Calculated properties

## Zn<sub>8</sub>Si<sub>18</sub>O<sub>47</sub>B<sub>2</sub> [C2, monoclinic], gap: HSE06, wavelength: 355, thickness: 500
r2SCAN with independent particles and HSE06's gap, where absorption reaches 1 per μm results
remark: by direct transitions alone, 0.10 eV above the indirect gap
threshold energy hν for an absorption coefficient of 1 per micron: 5.89 eV

## ordered W<sub>0.5</sub>Mo<sub>0.5</sub>O<sub>2</sub> [Cmmm, orthorhombic]
r2SCAN+U with independent particles and r2SCAN+U's gap, where absorption reaches 1 per μm results
remark: by direct transitions alone, 1.05 eV above the indirect gap
threshold energy hν for an absorption coefficient of 1 per micron: 1.48 eV

## Al3NbO6 [P63/mmc]
r2SCAN+rVV10 with independent particles and HSE06's gap, where absorption reaches 1 per μm results
remark: by direct transitions alone, 0.34 eV above the indirect gap
threshold energy hν for an absorption coefficient of 1 per micron: 2.80 eV

## AlGaTe<sub>5</sub> [I-4, tetragonal]
an independent-particle absorption spectrum (r2SCAN+rVV10, shifted to HSE06's gap) results
remark: by direct transitions alone, 0.20 eV above the indirect gap
threshold energy hν for an absorption coefficient of 1 per micron: 1.97 eV

## Mg2TeS [P63/mmc]
r2SCAN+rVV10 with independent particles and HSE06's gap, where absorption reaches 1 per μm results
remark: by direct transitions alone, 1.63 eV above the indirect gap
threshold energy hν for an absorption coefficient of 1 per micron: 3.03 eV

## PdMgO<sub>3</sub> [R-3, rhombohedral], gap: G0W0, wavelength: 193, thickness: 500
r2SCAN with independent particles and G0W0's gap, where absorption reaches 1 per μm results
remark: by direct transitions alone, 0.08 eV above the indirect gap
threshold energy hν for an absorption coefficient of 1 per micron: 3.33 eV

## WVYNaO<sub>6</sub> [P2<sub>1</sub>, monoclinic], gap: own, wavelength: 589, thickness: 30
r2SCAN+U with independent particles and r2SCAN+U's gap, where absorption reaches 1 per μm results
remark: by direct transitions alone, 0.17 eV above the indirect gap
threshold energy hν for an absorption coefficient of 1 per micron: 1.28 eV

## CdSn2GeSe4 [R3m], gap: HSE06, wavelength: 589, thickness: 500
r2SCAN with independent particles and HSE06's gap, where absorption reaches 1 per μm results
remark: by direct transitions alone, 0.20 eV above the indirect gap
threshold energy hν for an absorption coefficient of 1 per micron: 1.23 eV

## Mg<sub>12</sub>Ca<sub>7</sub>Li<sub>2</sub>P<sub>12</sub>S<sub>2</sub> [P3m1, trigonal], gap: G0W0, wavelength: 589, thickness: 500
r2SCAN with independent particles and G0W0's gap, where absorption reaches 1 per μm results
remark: by direct transitions alone, 1.67 eV above the indirect gap
threshold energy hν for an absorption coefficient of 1 per micron: 3.71 eV

## PdMnO<sub>4</sub> [Fdd2, orthorhombic], gap: HSE06, wavelength: 193, thickness: 500
r2SCAN+U with independent particles and HSE06's gap, where absorption reaches 1 per μm results
remark: by direct transitions alone, 0.32 eV above the indirect gap
threshold energy hν for an absorption coefficient of 1 per micron: 1.92 eV

## Ga2As2HBr [P3m1]
r2SCAN with independent particles and HSE06's gap, where absorption reaches 1 per μm results
threshold energy hν for an absorption coefficient of 1 per micron: 2.04 eV

## Ca2AgO3 [Aem2]
r2SCAN with independent particles and HSE06's gap, where absorption reaches 1 per μm results
remark: by direct transitions alone, 0.03 eV above the indirect gap
threshold energy hν for an absorption coefficient of 1 per micron: 1.04 eV